{"compound": "Mn2Co2SiGe", "space_group": "Pmn21", "method": "PET-OMat-S (machine-learned potential)", "formation energy [eV per atom]": -0.34}